DFT results

At the r²SCAN on r²SCAN+rVV10 geometries level, a slab model of the tetragonal Hf0.5Zr0.5O2 (101) surface (P42/nmc, free-standing, 6 cation layers) (indexed on a 3.6 × 3.6 × 5.2 Å cell, Hf and Zr in alternate planes, bare, doped with 2 N for O and 1 O vacancy per 45 Å² cell, dopants in the second cation layer) (remark: the same calculation in r2SCAN+rVV10 missed its lab check; the doped film is only metastable; the doped film is only metastable with the dopants in the middle) shows a segregation energy from the film's middle (negative if favorable) of -0.590 eV per N. According to r²SCAN+rVV10, a free-standing (-111) slab of monoclinic (P21/c) HfO2 with 6 cation layers (bare, doped with 2 N for O and 1 O vacancy per 44 Å² cell, dopants in the outermost cation layer) (remark: this method missed its lab check) has a segregation energy from the film's middle (negative if favorable) of -0.593 eV per N.